Calculated properties

When n-type carriers in BaPtTeO$_{6}$ (P312, #149) is calculated with r2SCAN + spin-orbit coupling, the S (900 K, doping 1e+18 cm⁻³) is -772 μV/K, the S (900 K, doping 1e+19 cm⁻³) is -574 μV/K, the S (900 K, doping 1e+20 cm⁻³) is -377 μV/K and the S (900 K, doping 1e+21 cm⁻³) is -189 μV/K.

We ran r2SCAN + spin-orbit coupling on n-type carriers in BaSrMgTeO$_{6}$ (F$\bar{4}$3m, #216) and found that its S (900 K, doping 1e+18 cm⁻³) is -516 μV/K, its S (900 K, doping 1e+19 cm⁻³) is -320 μV/K and its S (900 K, doping 1e+20 cm⁻³) is -142 μV/K.

We ran r2SCAN + spin-orbit coupling on n-type carriers in AgCu$_{2}$NbSe$_{4}$ (P$\bar{4}$2m, #111) and found that its S (900 K, doping 1e+18 cm⁻³) is -705 μV/K, its S (900 K, doping 1e+19 cm⁻³) is -510 μV/K, its S (900 K, doping 1e+20 cm⁻³) is -316 μV/K and its S (900 K, doping 1e+21 cm⁻³) is -143 μV/K.

We ran HSE06 + spin-orbit coupling on n-type carriers in MgZnSeS (P3m1, #156) and found that its S (900 K, doping 1e+18 cm⁻³) is -436 μV/K, its S (900 K, doping 1e+19 cm⁻³) is -244 μV/K and its S (900 K, doping 1e+20 cm⁻³) is -90 μV/K.

We ran HSE06 + spin-orbit coupling on electrons in Ca2Zr3O8 (C2/m) and found that its S (900 K, doping 1e+18 cm⁻³) is -682 μV/K, its S (900 K, doping 1e+19 cm⁻³) is -484 μV/K, its S (900 K, doping 1e+20 cm⁻³) is -291 μV/K and its S (900 K, doping 1e+21 cm⁻³) is -126 μV/K.

We ran HSE06 + spin-orbit coupling on hole transport in LaTeF (P6$_{3}$/mmc, #194) and found that its S (900 K, doping 1e+18 cm⁻³) is 586 μV/K, its S (900 K, doping 1e+19 cm⁻³) is 390 μV/K, its S (900 K, doping 1e+20 cm⁻³) is 215 μV/K and its S (900 K, doping 1e+21 cm⁻³) is 103 μV/K.

We ran HSE06 + spin-orbit coupling on holes in SrBiO3 (R3) (remark: The holes are so heavy that they may hop rather than move in bands, which the calculation assumes) and found that its S (900 K, doping 1e+18 cm⁻³) is 850 μV/K, its S (900 K, doping 1e+19 cm⁻³) is 652 μV/K, its S (900 K, doping 1e+20 cm⁻³) is 453 μV/K and its S (900 K, doping 1e+21 cm⁻³) is 251 μV/K.

When n-type carriers in CuPt-ordered In$_{2}$AsP (R3m, #160) is calculated with HSE06 + spin-orbit coupling, the S (900 K, doping 1e+18 cm⁻³) is -285 μV/K and the S (900 K, doping 1e+19 cm⁻³) is -126 μV/K.

When n-type carriers in beta-AgBiSe$_{2}$ is calculated with HSE06 + spin-orbit coupling, the S (900 K, doping 1e+18 cm⁻³) is 106 μV/K, the S (900 K, doping 1e+19 cm⁻³) is -54 μV/K, the S (900 K, doping 1e+20 cm⁻³) is -184 μV/K and the S (900 K, doping 1e+21 cm⁻³) is -94 μV/K.

We ran r2SCAN + spin-orbit coupling on hole transport in InAl$_{7}$N$_{8}$ (Cm, #8) and found that its S (900 K, doping 1e+18 cm⁻³) is 842 μV/K, its S (900 K, doping 1e+19 cm⁻³) is 643 μV/K, its S (900 K, doping 1e+20 cm⁻³) is 445 μV/K and its S (900 K, doping 1e+21 cm⁻³) is 251 μV/K.

We ran HSE06 + spin-orbit coupling on hole transport in Na$_{2}$PtO$_{2}$ (Immm, #71) and found that its S (900 K, doping 1e+18 cm⁻³) is 871 μV/K, its S (900 K, doping 1e+19 cm⁻³) is 673 μV/K, its S (900 K, doping 1e+20 cm⁻³) is 474 μV/K and its S (900 K, doping 1e+21 cm⁻³) is 276 μV/K.

When hole transport in InSiS$_{3}$ (P$\bar{3}$1m, #162) is calculated with r2SCAN + spin-orbit coupling, the S (900 K, doping 1e+18 cm⁻³) is 741 μV/K, the S (900 K, doping 1e+19 cm⁻³) is 543 μV/K, the S (900 K, doping 1e+20 cm⁻³) is 345 μV/K and the S (900 K, doping 1e+21 cm⁻³) is 150 μV/K.

When n-type carriers in Sr$_{9}$Cu$_{2}$Zn$_{4}$O$_{14}$ (C2/m, #12) is calculated with HSE06 + spin-orbit coupling, the S (900 K, doping 1e+18 cm⁻³) is -573 μV/K, the S (900 K, doping 1e+19 cm⁻³) is -375 μV/K and the S (900 K, doping 1e+20 cm⁻³) is -182 μV/K.

When hole transport in CaRh$_{2}$Ge$_{2}$ (I4/mmm, #139) is calculated with HSE06 + spin-orbit coupling, the S (900 K, doping 1e+18 cm⁻³) is 1 μV/K, the S (900 K, doping 1e+19 cm⁻³) is 1 μV/K, the S (900 K, doping 1e+20 cm⁻³) is 1 μV/K and the S (900 K, doping 1e+21 cm⁻³) is 0 μV/K.

When hole transport in Ba$_{3}$Zr$_{2}$TiO$_{9}$ (P$\bar{3}$m1, #164) is calculated with HSE06 + spin-orbit coupling, the S (900 K, doping 1e+18 cm⁻³) is 842 μV/K, the S (900 K, doping 1e+19 cm⁻³) is 644 μV/K, the S (900 K, doping 1e+20 cm⁻³) is 446 μV/K and the S (900 K, doping 1e+21 cm⁻³) is 248 μV/K.

We ran HSE06 + spin-orbit coupling on electrons in Hf3ZrO8 (I-42m) and found that its S (900 K, doping 1e+18 cm⁻³) is -764 μV/K, its S (900 K, doping 1e+19 cm⁻³) is -565 μV/K, its S (900 K, doping 1e+20 cm⁻³) is -369 μV/K and its S (900 K, doping 1e+21 cm⁻³) is -183 μV/K.